First-principles data

crystal, symmetry, system, functional, remark, result
InAuSb2, P3m1, -, PET-MAD-S 1.6 (machine-learned potential), -, volume 31.8 Å³ per atom
orthorhombic perovskite SrZrO3, Pnma, uniaxial strain ε = -1% along [010], PBEsol, doubtful, mh* (harmonic average over directions) 3.192 m_0
VNbAs2Cl2, P2/m, -, SevenNet-l3i5 (machine-learned potential), -, formation energy from the elements -0.64 eV/atom
ordered Ga0.25Al0.75P0.75As0.25, Cm, (001)-plane biaxial strain: +1%, PBEsol+D3(BJ), -, calculated minimum direct band gap 1.579 eV